Simulation summary

Q: What does GGA-PBE give for rhombohedral barium titanate (space group R3m, #160)?
A: The static relative permittivity is 31.5.
Experimentally, it has a static permittivity of 500 (trigonal perovskite, 173 to 203 K, approximate, below 100 MHz).

Task: estimate the DFT-LDA result for rock-salt CaSe (space group Fm-3m).
Answer: static relative permittivity 11.7
Measurements on it find a static permittivity of 7.8.

Q: What does GGA-PBE give for Al3P2As (space group P3m1) (+2.4% biaxial strain in the (0001) plane, other dimensions held)?
A: The static relative permittivity is 11.2.

Task: estimate the GGA-PBEsol result for w-boron nitride (+1.5% [0001] uniaxial strain).
Answer: static relative permittivity 6.9
Experiment gives unstrained BN (phase not stated) a static permittivity of 7.1 (298 K, from infrared measurement).

Task: estimate the GGA-PBEsol result for Ba2TiSnO6 (space group Amm2).
Answer: static relative permittivity 26.7

Q: What does GGA-PBEsol give for β-germanium nitride (space group P63/m, #176) (+2% isotropic strain within the (0001) plane)?
A: The static relative permittivity is 10.3.
As measured, Ge3N4 (amorphous) has a static permittivity of 8 (film, vapor deposited, average over growth temperatures).

Q: What does GGA-PBE give for Al2O3 (space group R3m)?
A: The static relative permittivity is 13.9.
In experiments on Al2O3 (phase not stated), the static permittivity is 9.5 (ceramic, at 1 MHz).

Task: estimate the GGA-PBEsol result for K4Br3Cl (space group Im-3m, #229).
Answer: static relative permittivity 10.6

Task: estimate the GGA-PBEsol result for vacancy-ordered double perovskite rubidium hexachlorostannate (+1.5% [110] uniaxial strain).
Answer: static relative permittivity 8.1

Task: estimate the GGA-PBEsol result for Cu2GaAlO4 (space group P-3m1, #164) (ε = +1% along [11-20], all other strain components zero).
Answer: static relative permittivity 10.0

Q: What does GGA-PBEsol give for β-silicon carbide (-1.2% [001] uniaxial strain)?
A: The static relative permittivity is 10.4.
Experiment gives unstrained SiC (3C, F-43m) a static permittivity of 9.7 (298 K).

Task: estimate the GGA-PBE result for BaBe3O4 (space group P-62c, #190) (at the lattice parameters of SrBe3O4).
Answer: static relative permittivity 7.6